Formula; System; Theory; Remark; Length of the Si atom's shortest bond, to Ru [Å]; Bader charge of the Si atom [e]
Si on Ru's site in a stack of amorphous HfO2 between Ru(0001) electrodes; electrode plane in contact with the oxide, interface 1, first shell of 1 Hf + 9 Ru, defect coverage 10.5×10¹³ cm⁻²; r2SCAN; one site in one model; 2.45; 0.04